First-principles data

## Cs2S (space group Fm-3m)
DFT (r2SCAN) results
calculated energy band gap: 2.32 eV

## Zn7Ag2Pt8Ba2 (space group C2/m)
hybrid DFT (HSE06) results
calculated energy band gap: 0.00 eV

## NbLiBr6 (space group R-3)
hybrid DFT (HSE06) results
calculated energy band gap: 2.12 eV

## WZnPb2O6 (space group R3)
hybrid DFT (HSE06) results
calculated energy band gap: 3.50 eV